DFT results

formula  space group  system  functional  remark  result
ordered Sc₀.₆Al₀.₄N  R-3m, #166  O incorporated on the N sublattice (next to 3 Al and 3 Sc), x_O = 20%  DFT-PBE  doubtful  net magnetic moment of the simulation cell (spin only) 0.125 μB; maximum spin magnetic moment on a single atom 0.041 μB
actinium trichloride (AcCl₃)  P6₃/m, #176  Sr incorporated on the Ac sublattice, x_Sr = 25%  DFT-r2SCAN  -  net magnetic moment of the simulation cell (spin only) 0.984 μB; maximum spin magnetic moment on a single atom 0.109 μB
cubic BZO  Pm-3m, #221  neutral Zr monovacancy, 40 atoms per supercell  LAK  doubtful: the moment doesn't fit the electron count, so bands are partly filled on this k-mesh  net magnetic moment of the simulation cell (spin only) 3.331 μB; maximum spin magnetic moment on a single atom 0.437 μB
Sn₅SiGe₆  P31m, #157  neutral Ge monovacancy (site 1 of 3), 36 atoms per supercell  B3LYP  doubtful  net magnetic moment of the simulation cell (spin only) 0.000 μB
ordered AlP₀.₇₅As₀.₂₅  R3m, #160  neutral native As interstitial, 48 atoms per supercell  DFT (LDA)  -  net magnetic moment of the simulation cell (spin only) 1 μB; maximum spin magnetic moment on a single atom 0.515 μB
copper antimony disulphide (CuSbS₂)  Pnma, #62  P incorporated on the S sublattice (3-fold site), substitution level 1/16  DFT-PBE  doubtful  net magnetic moment of the simulation cell (spin only) 0.000 μB; maximum spin magnetic moment on a single atom 0.000 μB
Ga4Se3S  P3m1  Ge substituting for Ga (site 3 of 4), under -2.4% of biaxial strain in the (0001) plane, 1 in 16  PBE+rVV10L  doubtful: the moment doesn't fit the electron count, so bands are partly filled on this k-mesh  net magnetic moment of the simulation cell (spin only) 0.516 μB; maximum spin magnetic moment on a single atom 0.081 μB
ordered Cd₀.₅Zn₀.₅S  P3m1, #156  neutral Zn monovacancy, 36 atoms per supercell  DFT-r2SCAN  doubtful: the moment doesn't fit the electron count, so bands are partly filled on this k-mesh  net magnetic moment of the simulation cell (spin only) 1.499 μB; maximum spin magnetic moment on a single atom 0.177 μB
MgZn₃S₃Se  R3m, #160  In incorporated on the Zn sublattice (next to 4 S), substitution level 1/12  MS2  doubtful: the moment doesn't fit the electron count, so bands are partly filled on this k-mesh  net magnetic moment of the simulation cell (spin only) 0.712 μB; maximum spin magnetic moment on a single atom 0.211 μB
trilithium bismuthide (Li₃Bi)  P6₃/mmc, #194  neutral Bi monovacancy, 24 atoms per supercell  PBEsol+D3(BJ)  doubtful: the moment doesn't fit the electron count, so bands are partly filled on this k-mesh  net magnetic moment of the simulation cell (spin only) 0.777 μB; maximum spin magnetic moment on a single atom 0.014 μB
TiVTe₄  -  Sb incorporated on the Te sublattice (next to 1 Ti and 2 V) in a sheet, substitution level 1/24  DFT-PBEsol  doubtful  net magnetic moment of the simulation cell (spin only) 7.748 μB
InGaAl₅As₇  P1, #1  neutral As monovacancy (site 7 of 7), 28 atoms per supercell  DFT-PBEsol  doubtful  net magnetic moment of the simulation cell (spin only) 0.447 μB; maximum spin magnetic moment on a single atom 0.171 μB